First-principles data

Compound; Space group; Case; Method; Enthalpy of formation [eV per atom]; experiment
Zr4AsTe5; C2/m; -; r2SCAN+rVV10; -1.11; -
Be7MgAg16Si8Te32; I-4; -; HSEsol; -0.25; -
Hg5SeS4; R3m; -; r2SCAN; -0.21; -
Bi2RhY6; P-62m; no spin; r2SCAN; -0.72; -
ReNa2O3; C2/m; -; r2SCAN; -1.70; -
Ga2Sr3O6; R-3; -; r2SCAN+rVV10; -2.66; -
stannite ZnAg2SiSe4; -; -; r2SCAN+rVV10; -0.41; -
PdMgSm; P-62m; -; r2SCAN; -0.68; -
Nb3HfN6; P21/m; -; r2SCAN; -1.25; -
InSe; Pnnm; -; r2SCAN; -0.65; InSe (phase not stated): formation enthalpy = -28 kcal/mol (298 K)
Sr7CaMn4Fe4O24; R3m; -; r2SCAN; -2.43; -
BeZnO2; I-42d; -; HSE06; -2.15; -
Tl3Sb2Cl9; Pnma; -; r2SCAN+rVV10; -1.15; -
SrSc2Te4; Pnma; -; r2SCAN+rVV10; -1.62; -
SnAsTe3; R3m; -; r2SCAN; -0.07; -
Nb8Sn7MgO28; C2; -; HSE06; -2.19; -